First-principles data

crystal; symmetry; theory; remark; m_h* (harmonic average over directions) [m₀]
MgO; P6_3mc; DFT (PBE); -; 1.066
CrO5Sn; Pm; DFT (PBEsol); doubtful; 1.525